{"formula": "Cl-covered Si(100)-p(2×1) with all dimers doubly occupied (one Cl per dimer Si)", "case": "surface Cl atom (bonded to Si; level with the adsorbate-free surface's top heavy atom; one of 2 alike) beside reacted GaEt3 (split into C4H10ClGa (with Cl from the slab, with no bond to the surface) and C2H5 (on Si)), coverage 0.85 per nm²", "xc": "r2SCAN ΔSCF on r2SCAN+rVV10 geometries", "remark": "its lab check passed, but had no case like this; other products may be lower", "E_B(Cl 2p3/2) (adsorbate-free surface E_vac = 0, calibrated to one experimental line) [eV]": 204.54}
{"formula": "(0001)-oriented crystalline SiO2 (α-quartz) with 9.7 geminal surface hydroxyls per nm²", "case": "Cl atom (bonded to Zr; one of 4 alike) of intact adsorbed ZrCl4, coverage 0.70 per nm²", "xc": "HSE06 ΔSCF on r2SCAN+rVV10 geometries", "remark": "its lab check passed, but had no case like this", "E_B(Cl 2p3/2) (adsorbate-free surface E_vac = 0, calibrated to one experimental line) [eV]": 204.19}
{"formula": "hydroxylated α-Al2O3(0001) termination with 15.3 μ-OH/nm²", "case": "Cl atom (in Cl3HMoO; bonded to Mo; one of 3 alike) of the adsorbed product of the step O-MoCl4* + H2O → O-MoCl3(OH)* + HCl (earlier: MoCl5 binds at O-H and loses Cl as HCl), coverage 0.73 per nm²", "xc": "HSE06 ΔSCF on r2SCAN+rVV10 geometries", "remark": "its lab check passed, but had no case like this; the product may have lower forms", "E_B(Cl 2p3/2) (adsorbate-free surface E_vac = 0, calibrated to one experimental line) [eV]": 202.80}
{"formula": "adsorbate-free Ru(0001)", "case": "Cl atom (in CH3AlCl; bonded to Al, and to Ru of the surface) of reacted AlMeCl2 (split into CH3AlCl (on Ru) and Cl (on Ru)), coverage 0.99 per nm²", "xc": "RPBE ΔSCF on r2SCAN+rVV10 geometries", "remark": "its lab check passed, but had no case like this; other products may be lower", "Cl 2p3/2 binding energy (referenced to the Fermi level, calibrated to one measured line) [eV]": 198.54}
{"formula": "adsorbate-free Mo(110)", "case": "Cl atom (bonded to Si, and to Mo of the surface; one of 2 alike) of intact adsorbed Si(nPr)Cl3, coverage 0.89 per nm²", "xc": "RPBE ΔSCF on r2SCAN+rVV10 geometries", "remark": "its lab check passed, but had no case like this; at best metastable, as a reacted form is lower", "Cl 2p3/2 binding energy (referenced to the Fermi level, calibrated to one measured line) [eV]": 200.55}
{"formula": "Ir(111) with a quarter monolayer of O adsorbed at fcc hollows in a (2×2) pattern", "case": "Cl atom (bonded to Zr, and to Ir of the surface; one of 2 alike) of intact adsorbed ZrCl4, coverage 0.98 per nm²", "xc": "r2SCAN ΔSCF on r2SCAN+rVV10 geometries", "remark": "its lab check passed, but had no case like this", "Cl 2p3/2 binding energy (referenced to the Fermi level, calibrated to one measured line) [eV]": 198.22}